Computed values

| formula | system | method | remark | result |
|---|---|---|---|---|
| Si(110):H (1 H per top Si) | etch step (*Si)SiF3 + HF(g) → *SiH + SiF4(g) (HF breaking the last Si-Si back bond; once the site has reacted with 2 HF), periodic slab with a lateral area of 1.25 nm² | HSE06-D3(BJ)//r2SCAN+rVV10 with a CCSD(T) cluster correction | r2SCAN+rVV10 missed its lab check on barriers | intrinsic activation barrier (referenced to the adsorbed reactants) 1.91 eV; relative TS energy (separated reactants = 0) 1.74 eV |
| methyl-terminated amorphous SiO2 with residual OH (2.8 Si-CH3 and 1.4 OH per nm²), a model of SiOCH | reaction O-H* + Ru(acac)2(CO)2 → O-Ru(acac)(CO)2* + Hacac (Ru(acac)2(CO)2 = bis(acetylacetonato)dicarbonylruthenium), lateral cell area: 1.45 nm² | ωB97M-V//r2SCAN+rVV10 | r2SCAN+rVV10 missed its lab check on barriers; one patch of a glass that a learned potential made; the slab may have a lower form | ΔE‡ (from the adsorbed state) 1.25 eV; E_TS − E(separated reactants) 0.07 eV |